DFT results

Task: estimate the PBE+D3 result for alpha-Sn(311) (hydrogen-terminated film, 12.0 Å thick) (remark: doubtful: it includes the strain energy of another functional's geometry).
Answer: surface energy relative to the bulk and H2 molecules 0.650 J/m²

Task: estimate the revTPSS result for the (10-10) surface of hexagonal diamond Si [P63/mmc] (16.6 Å film, hydrogen-capped) (remark: doubtful: it includes the strain energy of another functional's geometry).
Answer: surface energy relative to the bulk and H2 molecules 0.122 J/m²